DFT results

r2SCAN+rVV10 predicts that the (100) surface plane of Hf2Ni2Sn (space group #136) (7.0 Å thick) has a DOS near E_F (about ±0.4 eV) of 0.673 states/eV per atom.
r2SCAN+rVV10 predicts that HfCo4Ge6 (space group #121) has a DOS near E_F (about ±0.4 eV) of 0.484 states/eV per atom.
GGA-PBEsol gives a Ge_Co center in Co2ZrSi2 (space group #139) (site fraction 1/10) a DOS near E_F (about ±0.4 eV) of 0.582 states/eV per atom.
r²SCAN gives a H_i^{×} center in Hf5ZrC3N3 (space group #156) (simulation box of 36 atoms) a DOS near E_F (about ±0.4 eV) of 0.206 states/eV per atom.
r²SCAN predicts that an Ag_Zn center (site 2 of 2) in CaAu6Zn6 (space group #12) (site fraction 1/12) has a DOS near E_F (about ±0.4 eV) of 0.282 states/eV per atom.
SOGGA predicts that a Bi_Co center in TiCoGe (space group #157) (site fraction 1/9) has a DOS near E_F (about ±0.4 eV) of 0.776 states/eV per atom, a spin polarisation near the Fermi level of -0.64 %, a net spin magnetic moment per cell of 1.927 μB and a largest local magnetic moment (spin contribution) of 0.432 μB.
GGA-PBEsol predicts that a v_Nb^{×} center in HfNbMn2 (space group #225) (simulation box of 32 atoms) has a DOS near E_F (about ±0.4 eV) of 1.016 states/eV per atom, a spin polarisation near the Fermi level of -39.90 %, a net spin magnetic moment per cell of 9.312 μB and a largest local magnetic moment (spin contribution) of 0.787 μB.
HISS predicts that a Ga_B center in Mn2Co21B6 (space group #225) (site fraction 1/6) has a DOS near E_F (about ±0.4 eV) of 0.152 states/eV per atom, a spin polarisation near the Fermi level of 14.31 %, a net spin magnetic moment per cell of 45 μB and a largest local magnetic moment (spin contribution) of 4.090 μB.
HSE predicts that Zr2Ni3CuGa2 (space group #156) has a DOS near E_F (about ±0.4 eV) of 0.408 states/eV per atom.
OFR2 gives V3Al2C (space group P4132) a DOS near E_F (about ±0.4 eV) of 0.515 states/eV per atom.
GGA-PBEsol gives Ga substituting for Si (next to 3 C and 1 Si) in Ge2SiC (space group R3m) (12.5% Ga) a DOS near E_F (about ±0.4 eV) of 0.150 states/eV per atom.
r2SCAN+SOC predicts that a neutral Al vacancy (site 5 of 6) in Ru4IrNiAl6 (space group P4mm) (48-atom cell) has a DOS near E_F (about ±0.4 eV) of 0.579 states/eV per atom.